Formula  Theory  Adsorption energy of the last-adsorbed oxygen atoms [eV]  Average adsorption energy E_ads per oxygen adatom [eV]
oxygen on a monolayer of Pd on Ru(0001), after 1 L of O2 at 450 K  r2SCAN (VASP)  -0.912  -0.905
oxygen on Ru(0001), after 1 L of O2 at 200 K  the mean of r2SCAN and BEEF-vdW  -2.26  -2.62
O adlayer formed by exposing a monolayer of Pt on Ir(111) to 1000 langmuir of O2 at 350 K  the mean of r2SCAN and BEEF-vdW  -0.636  -0.567
chemisorbed oxygen on V(110) dosed at 600 K with 1000 L of O2  PET-MAD (a learned potential)  -3.83  -5.48
oxygen on a monolayer of Pd on Pt(111), after 300 L of O2 at 600 K  PET-MAD (a learned potential)  -1.01  -1.89
chemisorbed oxygen on Re(0001) dosed at 250 K with 1000 L of O2  r2SCAN (VASP)  -3.30  -3.46
oxygen on Rh(111), after 1000 L of O2 at 250 K  PET-MAD (a learned potential)  -1.60  -2.44
O adlayer formed by exposing a monolayer of Pt on Ru(0001) to 3 langmuir of O2 at 350 K  the mean of r2SCAN and BEEF-vdW  -0.368  -0.309
chemisorbed oxygen on W(110) dosed at 200 K with 30 L of O2  r2SCAN (VASP)  -3.91  -4.11
oxygen on Zr(0001), after 30 L of O2 at 400 K  PET-MAD (a learned potential)  -6.46  -6.82
O adlayer formed by exposing a monolayer of Rh on Ir(111) to 30 langmuir of O2 at 200 K  the mean of r2SCAN and BEEF-vdW  -1.51  -1.73
chemisorbed oxygen on Co(0001) dosed at 400 K with 30 L of O2  PET-MAD (a learned potential)  -2.58  -3.50
O adlayer formed by exposing a monolayer of Pd on Au(111) to 30 langmuir of O2 at 400 K  the mean of r2SCAN and BEEF-vdW  -1.25  -1.32
chemisorbed oxygen on Pd(111) dosed at 700 K with 30 L of O2  BEEF-vdW (VASP)  -1.22  -1.24
oxygen on Os(0001), after 1000 L of O2 at 250 K  the mean of r2SCAN and BEEF-vdW  -1.77  -2.13